Simulation summary

- Ba3 O3 Pb2 (Cmcm, #63): r²SCAN+rVV10 magnetic moment per atom 0.00 Bohr magnetons per atom